{"formula": "alpha-quartz SiO₂", "sg": "P3₂21", "case": "Br_O center, net spin 0 μB at charge +1 and 1 μB at charge 0", "xc": "HISS", "mass-weighted structural difference ΔQ = (Σ mi ΔR_i²)^½ between charge states +1 and 0 [amu^½ Å]": 5.29, "largest atom displacement on changing charge state, +1/0 [Å]": 0.89}
{"formula": "baddeleyite (ZrO₂)", "case": "Li_Zr center, net spin 1 μB at charge 0 and 0 μB at charge -1", "xc": "DD-r2SCAN", "mass-weighted structural difference ΔQ = (Σ mi ΔR_i²)^½ between charge states 0 and -1 [amu^½ Å]": 3.00, "largest atom displacement on changing charge state, 0/-1 [Å]": 0.32}
{"formula": "Si", "case": "Znᵢ center, net spin 0 μB at charge +2 and 1 μB at charge +1", "xc": "HSE", "mass-weighted structural difference ΔQ = (Σ mi ΔR_i²)^½ between charge states +2 and +1 [amu^½ Å]": 0.29, "largest atom displacement on changing charge state, +2/+1 [Å]": 0.01}
{"formula": "monoclinic HfO₂", "case": "Nb_Hf-Vac_O, on the O site with 4 Hf neighbours at a mean 2.20 Å, net spin 1 μB at charge 0 and 2 μB at charge -1", "xc": "HISS", "mass-weighted structural difference ΔQ = (Σ mi ΔR_i²)^½ between charge states 0 and -1 [amu^½ Å]": 1.52, "largest atom displacement on changing charge state, 0/-1 [Å]": 0.10}
{"formula": "Ge", "case": "Znᵢ center, net spin 0 μB at charge +2 and 1 μB at charge +1", "xc": "DD-r2SCAN", "mass-weighted structural difference ΔQ = (Σ mi ΔR_i²)^½ between charge states +2 and +1 [amu^½ Å]": 0.55, "largest atom displacement on changing charge state, +2/+1 [Å]": 0.01}
{"formula": "InGaZnO₄", "sg": "P2/m", "case": "Li_Zn-Vac_In, with its cations ordered, on the In site with 6 O neighbours at a mean 2.19 Å, net spin 1 μB at charge -1 and 2 μB at charge -2, in a metastable form at charge -1", "xc": "HISS", "remark": "may be a broken-symmetry spin state; one charge is never the lowest (negative U)", "mass-weighted structural difference ΔQ = (Σ mi ΔR_i²)^½ between charge states -1 and -2 [amu^½ Å]": 3.37, "largest atom displacement on changing charge state, -1/-2 [Å]": 0.20}
{"formula": "InP", "case": "O_P center, net spin 0 μB at charge +1 and 1 μB at charge 0", "xc": "HISS", "mass-weighted structural difference ΔQ = (Σ mi ΔR_i²)^½ between charge states +1 and 0 [amu^½ Å]": 1.38, "largest atom displacement on changing charge state, +1/0 [Å]": 0.05}
{"formula": "AlN", "case": "Ge_Al center, net spin 1 μB at charge 0 and 0 μB at charge -1", "xc": "DD-r2SCAN", "remark": "one charge is never the lowest (negative U)", "mass-weighted structural difference ΔQ = (Σ mi ΔR_i²)^½ between charge states 0 and -1 [amu^½ Å]": 4.22, "largest atom displacement on changing charge state, 0/-1 [Å]": 0.78}
{"formula": "4H-SiC", "sg": "P6₃mc", "case": "Mo_Si center, on the quasi-cubic site of Si, net spin 1 μB at charge +1 and 2 μB at charge 0", "xc": "HSE", "mass-weighted structural difference ΔQ = (Σ mi ΔR_i²)^½ between charge states +1 and 0 [amu^½ Å]": 0.63, "largest atom displacement on changing charge state, +1/0 [Å]": 0.06}
{"formula": "wurtzite GaN", "sg": "P63mc", "case": "Pd on Ga's site, net spin 3 μB at charge 0 and 2 μB at charge -1", "xc": "DD-r2SCAN", "mass-weighted structural difference ΔQ = (Σ mi ΔR_i²)^½ between charge states 0 and -1 [amu^½ Å]": 1.28, "largest atom displacement on changing charge state, 0/-1 [Å]": 0.17}
{"formula": "O-vacancy defect near the interface between HfSiO₄ and Si(001)", "case": "5.7 Å into the amorphous HfSiO4 from interface 2, the lower (001) face of Si against HfSiO4, at a site bonded to 2 Si", "xc": "HSE", "remark": "one site in one model; one charge is only metastable; this method missed its lab check; includes rebonding", "mass-weighted atomic displacement on charge capture or emission, ΔQ (+1/0) [amu^½ Å]": 13.6}
{"formula": "beta-Si3N4", "sg": "P63/m", "case": "vacancy of N next to a vacancy of Si, on the N site with 3 Si neighbours at a mean 1.73 Å, net spin 1 μB at charge -2 and 0 μB at charge -3", "xc": "DD-r2SCAN", "remark": "one charge is never the lowest (negative U)", "mass-weighted structural difference ΔQ = (Σ mi ΔR_i²)^½ between charge states -2 and -3 [amu^½ Å]": 1.32, "largest atom displacement on changing charge state, -2/-3 [Å]": 0.14}
{"formula": "β-Ga₂O₃", "sg": "C2/m", "case": "Vac_O-Hᵢ, on the O site with 4 Ga neighbours at a mean 2.01 Å, net spin 0 μB at charge +3 and 1 μB at charge +2, in a metastable form at charge +2", "xc": "HISS", "remark": "one charge is never the lowest (negative U); the pair isn't bound at some charges", "mass-weighted structural difference ΔQ = (Σ mi ΔR_i²)^½ between charge states +3 and +2 [amu^½ Å]": 3.64, "largest atom displacement on changing charge state, +3/+2 [Å]": 0.44}
{"formula": "diamond (C)", "case": "Fe_C center, net spin 0 μB at charge 0 and 1 μB at charge -1", "xc": "HISS", "mass-weighted structural difference ΔQ = (Σ mi ΔR_i²)^½ between charge states 0 and -1 [amu^½ Å]": 0.95, "largest atom displacement on changing charge state, 0/-1 [Å]": 0.10}
{"formula": "alpha-Al₂O₃", "sg": "R-3c", "case": "Se_O center, net spin 0 μB at charge +6 and 1 μB at charge +5", "xc": "DD-r2SCAN", "remark": "it has rearranged away from the named sites; an unsure charge correction", "mass-weighted structural difference ΔQ = (Σ mi ΔR_i²)^½ between charge states +6 and +5 [amu^½ Å]": 4.41, "largest atom displacement on changing charge state, +6/+5 [Å]": 0.62}
{"formula": "hexagonal La₂O₃", "case": "Vac_La center, net spin 0 μB at charge -1 and 1 μB at charge -2, in a metastable form at charge -2", "xc": "HSE", "remark": "one charge is never the lowest (negative U)", "mass-weighted structural difference ΔQ = (Σ mi ΔR_i²)^½ between charge states -1 and -2 [amu^½ Å]": 4.84, "largest atom displacement on changing charge state, -1/-2 [Å]": 0.78}